DFT results

## SrPtSb-type BaPtAs, NSP calculation
r2SCAN+rVV10 results
formation enthalpy: -1.12 eV per atom

## Li2VH4 (Pbam)
r²SCAN results
formation enthalpy: -0.39 eV per atom

## Cu1 F4 K1 (#140)
r²SCAN results
formation enthalpy: -2.19 eV per atom

## Cs2 H6 Ru1 Te1 (#8)
r²SCAN results
formation enthalpy: -0.24 eV per atom

## ScRhAl (Pnma)
r²SCAN results
formation enthalpy: -0.97 eV per atom

## Mn1 P1 Te3 (#148)
r2SCAN+rVV10 results
formation enthalpy: -0.20 eV per atom

## As2 Cs1 Li1 Sn1 (#119)
r2SCAN+rVV10 results
formation enthalpy: -0.60 eV per atom

## Co3 O8 Sr3 (#147)
r²SCAN results
formation enthalpy: -2.02 eV per atom